crystal; symmetry; system; method; remark; result
Si2Cl6* → 2 SiCl3* at Si-terminated C54-TiSi2(111) covered beforehand by 3.7 CH3CH(CH3)O per square nanometre; -; 1.36 nm² surface supercell; harmonic transition-state theory on rev-vdW-DF2; "this method missed its lab check on clean surfaces' barriers; the barrier may be too high, as the path starts above the reactants' lowest state; the surface itself rearranges; the layer rearranges into a higher form than its reference, and a lower one may exist; only an estimate, as no saddle converged; may be too fast, as any rise to the separated fragments isn't counted"; log10 of the reaction probability per collision from the gas (300 °C, if the layer doesn't block it) -15.8
clean monoclinic HfO2(001) surface; -; Cl atom (bonded to Al) of intact adsorbed AlCl3, adsorbed at a surface density of 0.95 × 10¹⁴ per cm²; HSE06 ΔSCF on r²SCAN+rVV10 geometries; "not checked against measurements; the surface is metastable, as it has a lower form; at best metastable, as a reacted form is lower"; core-level Cl 2p3/2 binding-energy shift (relative to Cl bonded to Al in gaseous AlCl3) -2.91 eV
4H-SiC; P6_3mc, #186; Se substituting for C, 4H polytype, charge 0, on the C site with 4 Si at 1.88 to 1.90 Å, atom: Si with 3 C at 1.86 Å, 1 Se at 2.47 Å and 3 Si at 2.50 to 2.51 Å, 2.5 Å from the defect; PBEsol ΔSCF on r²SCAN geometries; "such values missed their lab check; the frozen core may make Si's shifts 10 to 20% too large"; "core-level Si 2p binding-energy shift (relative to the same site in the perfect crystal) -0.91 eV; core-level Si 2p binding-energy shift (relative to the mean over Si's sites in the perfect crystal) -0.93 eV"
2-atom Mn cluster on TiN(111) terminated by a complete F layer at the positions of the next N layer; -; no reaction with the surface; RPBE; "the same calculation in r2SCAN+rVV10 missed its lab check; its magnetic state differs between methods; an idealized termination"; energy of the heaped or upright form less the flat-lying form 0.10 eV